{"formula": "SnSc₂Se₂Te₂", "sg": "#44", "xc": "PET-MAD-S 1.6 (machine-learned potential)", "formation energy [eV per atom]": -1.17}